Computed values

Crystal & Case & Method & Remark & Result \\
\hline
vacuum-separated ZrO$_{2}$ (010) slab containing 6 cation planes and constructed from the non-centrosymmetric orthorhombic structure (space group Pca2_1) & polarization axis c, -3% applied biaxial strain, adsorbate-free & r2SCAN+rVV10 & not checked against measurements; the k-mesh can miss a band edge & E$_{vac}$ − E$_{CBM}$(bulk) at the surface with the higher vacuum level 3.45 eV; electron affinity measured from the bulk E$_{C}$ to the lower of the two surface vacuum levels 3.42 eV \\
a free-standing (001) film of 6 cation layers cut from monoclinic (P21/c) HfO2 & 2×1 cell, bare & r2SCAN+rVV10 & not checked against measurements; the k-mesh can miss a band edge & electron affinity (EA) based on the bulk conduction band edge, averaged over the top and bottom surfaces 3.23 eV \\
m-Hf$_{0.5}$Zr$_{0.5}$O$_{2}$ (011) slab in vacuum (P21/c, 8 cation layers) & Hf planes alternating with Zr planes, H$_{2}$O coverage: 5 per 38 Å² cell on each face & r2SCAN+rVV10 & not checked against measurements; some molecules are loosely bound and turn easily; sensitive to the arrangement of H; the k-mesh can miss a band edge & electron affinity (EA) based on the bulk conduction band edge, averaged over the top and bottom surfaces 1.54 eV \\
β-Ga$_{2}$O$_{3}$ film (C2/m phase, (001) orientation, free-standing, 3 cation layers) & hkl relative to a 12.2 Å × 3.0 Å × 5.8 Å cell, unpassivated & r2SCAN+rVV10 & not checked against measurements; it may have no barrier to the lower form; only metastable; the k-mesh can miss a band edge & E$_{vac}$ − E$_{CBM}$(bulk) at the surface with the higher vacuum level 5.36 eV; electron affinity measured from the bulk E$_{C}$ to the lower of the two surface vacuum levels 5.26 eV \\
a free-standing (0001) film of 2 cation layers cut from wurtzite (P63mc) AlN & 2×2 cell, with 3 × (F⁻ added on the positive face and H⁺ added on the negative face) per 33 Å² cell & one-shot HSE06 on r2SCAN+rVV10 orbitals and geometries & not checked against measurements; sensitive to the arrangement of H; the k-mesh can miss a band edge & EA (bulk band edge, positive polar face) 4.29 eV; electron affinity from the bulk CBM at the negative polar surface -0.13 eV \\
free-standing (0001) film of 8 cation layers cut from layered hexagonal (P63/mmc) GaN & hkl relative to a 3.3 Å × 3.3 Å × 4.7 Å cell, unpassivated & one-shot HSE06 on r2SCAN+rVV10 orbitals and geometries & not checked against measurements; the k-mesh can miss a band edge & electron affinity (EA) based on the bulk conduction band edge, averaged over the top and bottom surfaces 2.84 eV \\
isolated slab of 9 cation layers cleaved from bulk rutile GeO$_{2}$ (P42/mnm) along the (001) plane & bare surfaces & r2SCAN+rVV10 & not checked against measurements; the k-mesh can miss a band edge & electron affinity (EA) based on the bulk conduction band edge, averaged over the top and bottom surfaces 4.65 eV \\
free-standing (100)-cut slab of Pbca TiO$_{2}$ (brookite) containing 6 layers of metal atoms & indexed using lattice parameters 9.2, 5.4 and 5.1 Å, applied biaxial strain of +2%, nothing adsorbed & one-shot HSE06 on r2SCAN+rVV10 orbitals and geometries & not checked against measurements; one-shot gaps come out too wide in this compound; the k-mesh can miss a band edge & electron affinity (EA) based on the bulk conduction band edge, averaged over the top and bottom surfaces 4.54 eV \\
freestanding ZnO thin film with (10$\bar{1}$0) orientation and 6 cation layers derived from the wurtzite structure (P63mc) & 2×1 cell, with 1 × (O replaced by 2 F) on each face per 34 Å² cell & r2SCAN+rVV10 & not checked against measurements; the k-mesh can miss a band edge & electron affinity (EA) based on the bulk conduction band edge, averaged over the top and bottom surfaces 5.88 eV \\
freestanding (0001)-oriented α-Al$_{2}$O$_{3}$ (corundum structure, R$\bar{3}$c) film 8 cation layers thick & Miller indices refer to a 4.8 × 4.8 × 13.0 Å cell, 1 O per 20 Å² cell on each surface replaced by 2 F each & one-shot HSE06 on r2SCAN+rVV10 orbitals and geometries & not checked against measurements; the k-mesh can miss a band edge & electron affinity (EA) based on the bulk conduction band edge, averaged over the top and bottom surfaces 3.24 eV \\
unsupported 4-cation-layer slab model of the (111) surface of cubic fluorite CeO$_{2}$ (Fm-3m) & bare surfaces & one-shot HSE06 on r2SCAN+rVV10 orbitals and geometries & not checked against measurements; one-shot gaps come out too wide in this compound; the k-mesh can miss a band edge & E$_{vac}$ − E$_{CBM}$ averaged over both faces 2.73 eV; calculated band gap (counting any surface states) 4.4 eV \\
a free-standing (101) film of 6 cation layers cut from rutile (P42/mnm) SnO2 & with 1 × (O replaced by NH) on each face per 27 Å² cell & one-shot HSE06 on r2SCAN+rVV10 orbitals and geometries & not checked against measurements; sensitive to the arrangement of H; a one-shot gap may be too wide; the k-mesh can miss a band edge & electron affinity (EA) based on the bulk conduction band edge, averaged over the top and bottom surfaces 4.81 eV \\